Q: What does HSE06 on r2SCAN geometries give for an O atom (bonded to 1 In, 2 Ga and 1 Zn; 2.92 Å from the defect) at an O vacancy holding one H (charge +1; as H on metal; the missing O was bonded to 2 In and 1 Zn; nearest metals In at 2.1 Å, Zn at 2.5 Å, In at 2.6 Å, Zn at 2.9 Å and Zn at 3.7 Å) in amorphous InGaZnO4 of low density (4.75 g/cm³) (remark: such values missed their lab check; a learned potential made the glass)?
A: The ¹⁷O C_Q is 4.55 MHz.